Computed values

trigonal Au3Ag2Cu2Al2 (space group P3m1, trigonal) by GGA-PBEsol => lattice constant a 4.398 Å, lattice constant c 8.233 Å, density 11.89 g/cm³, mean distance to the nearest neighbour 2.634 Å
monoclinic TaNb5AsP5 (space group Cm, monoclinic) by GGA-PBEsol => shortest distance from Nb to its first shell of neighbours 2.513 Å, longest distance from Nb to its first shell of neighbours 2.591 Å
ZrSi3O8 (space group P-4m2), on the lattice of GeSi3O8 by r²SCAN => mean distance to the nearest neighbour 1.583 Å, mean distance from the Zr site to its 4 nearest neighbours 1.863 Å
niobium diselenide, isolated sheet by GFN1-xTB (tight binding) => density of states within about 0.2 eV of the Fermi level 1.599 states/eV per atom, mean in-plane Young's modulus of the sheet 7.46 N/m
cubic lead titanate, at p = 2.5 GPa by GGA-PBE (remark: without LO-TO splitting) => highest zone-center phonon frequency 475 cm-1; vs experiment: PbTiO3 (tetragonal, P4mm) at ambient pressure: highest zone-centre phonon = 794 cm⁻¹ (single crystal, A1(LO3) mode, Raman)
TaNb2N3 (space group P-3m1), at 7.5 GPa by vdW-DF => density of states within about 0.2 eV of the Fermi level 0.443 states/eV per atom
tetragonal Cs3TaO8 (space group I-42m, tetragonal) by DFT-LDA => formation energy -1.8 eV/atom
tetragonal GaAlN2 (space group P4/mmm, tetragonal), -0.8% equibiaxial strain in (001) by revPBE => calculated smallest direct gap 2.436 eV
In3GaSb4 (space group P3m1), +4.5% biaxial strain in the (0001) plane, other dimensions held by GGA-PBEsol => mean distance to the nearest neighbour 2.830 Å, shortest distance from In to its first shell of neighbours 2.872 Å, longest distance from In to its first shell of neighbours 2.888 Å
4H-germanium (space group P63/mmc, hexagonal), -3% equibiaxial strain in (10-10) by Tersoff (force field) => lowest optical phonon at the zone centre (negative if imaginary) 72.49 cm⁻¹
hematite (ferric oxide), AFM, alternating (10-10) planes by vdW-DF-cx => calculated band gap 0.0 eV; vs experiment: Fe2O3 (hematite, R-3c): band gap = 2.3 eV (298 K, n-type)
rhombohedral NiCu3 (space group R-3m, rhombohedral) by GGA-PBEsol => density of states within about 0.2 eV of the Fermi level 0.511 states/eV per atom, mean Fermi velocity 5.519 10⁵ m/s, spin polarisation near the Fermi level -7.67 %, largest spin moment on one atom 0.148 μB, Drude plasma energy (mean over directions) 6.519 eV, Drude plasma energy (in the basal plane) 6.739 eV